Simulation summary

When rock salt Al0.67Sc0.33N with Zn on 6.25% of the cation sites and compensating vacancies on 2.08% of the N sites (stress-free, one quasi-random Al29Sc16Zn3N47 cell) is calculated with DFT (PBEsol) (remark: the same calculation in r2SCAN+rVV10 missed its lab check), the energy relative to the wurtzite phase is 31.9 meV per formula unit.
When Lu-substituted AlN in the layered hexagonal phase, kept flat, with Lu at 4.17% cation-site occupancy (0 GPa, Al46Lu2N48 quasirandom supercell, single configuration) is calculated with r2SCAN+rVV10 (remark: not checked against measurements), the energy relative to the wurtzite phase is 212.1 meV per formula unit.
We ran r2SCAN+rVV10 on zinc blende Al0.75Sc0.25N with Be on 18.8% of the cation sites and compensating vacancies on 6.25% of the N sites (stress-free, one quasi-random Al27Sc12Be9N45 cell) (remark: not checked against measurements) and found that its energy relative to the wurtzite phase is 79.8 meV per formula unit.
We ran DFT-LDA on scandium-doped AlN, rocksalt phase, doping level 27.1% of cation sites (0 GPa, Al35Sc13N48 quasirandom supercell, single configuration) (remark: the same calculation in r2SCAN+rVV10 missed its lab check) and found that its energy relative to the wurtzite phase is 39.8 meV per formula unit.